{"compound": "AlNi7", "space_group": "Fm-3m", "method": "SevenNet-0 (machine-learned potential)", "formation energy [eV/atom]": -0.20}
{"compound": "C4MoSiW2", "space_group": "P3m1", "system": "P3m1-ordered, unlike-pair fraction 10%", "method": "OFR2", "remark": "doubtful: it includes the strain energy of another functional's geometry", "energy relative to the P3m1 order with 20% unlike pairs [meV/atom]": -34.34}